{"formula": "Bi7RuO8(NO3)8", "sg": "Cm", "xc": "r2SCAN+rVV10", "magnetic moment [μB/atom]": 0.00}
{"formula": "CaO5PtSi", "sg": "P-1, No. 2", "xc": "r2SCAN", "magnetic moment [μB/atom]": 0.00}
{"formula": "CoFe2Ni3", "sg": "P4/mmm, No. 123", "xc": "r2SCAN", "magnetic moment [μB/atom]": 1.62}
{"formula": "Ge5TiZr3", "sg": "P63/mcm, No. 193", "xc": "r2SCAN", "magnetic moment [μB/atom]": 0.00}
{"formula": "WMn3B4", "sg": "Pm", "xc": "r2SCAN", "magnetic moment [μB/atom]": 0.90}
{"formula": "MgNiO8Ti3", "sg": "R-3m, No. 166", "xc": "r2SCAN+U", "magnetic moment [μB/atom]": 0.00}
{"formula": "Li7Ru6O18", "sg": "C2/m", "xc": "r2SCAN", "magnetic moment [μB/atom]": 0.00}
{"formula": "Dy2Mn3O14Sb3", "sg": "C2/m, No. 12", "xc": "r2SCAN+U", "remark": "4f moments left out; the magnetic order is undecided", "magnetic moment [μB/atom]": 0.18}
{"formula": "RhAuBi2", "sg": "P-3m1", "xc": "r2SCAN", "magnetic moment [μB/atom]": 0.00}
{"formula": "BiRh2Zr", "sg": "I4/mmm, No. 139", "xc": "PBEsol", "magnetic moment [μB/atom]": 0.00}
{"formula": "Ag2Lu5Na3O10", "sg": "R-3m, No. 166", "xc": "r2SCAN", "magnetic moment [μB/atom]": 0.00}
{"formula": "InBH4", "sg": "P42/nmc", "xc": "r2SCAN", "magnetic moment [μB/atom]": 0.00}
{"formula": "Nb2Mn2FeAl", "sg": "Cmcm", "xc": "r2SCAN", "magnetic moment [μB/atom]": 0.00}
{"formula": "TlAgUS3", "sg": "Cmcm", "xc": "r2SCAN+rVV10", "magnetic moment [μB/atom]": 0.33}
{"formula": "BNTi2", "sg": "I41/amd, No. 141", "xc": "r2SCAN", "magnetic moment [μB/atom]": 0.00}
{"formula": "GeNiO6Te", "sg": "P-31c, No. 163", "xc": "r2SCAN+U", "magnetic moment [μB/atom]": 0.00}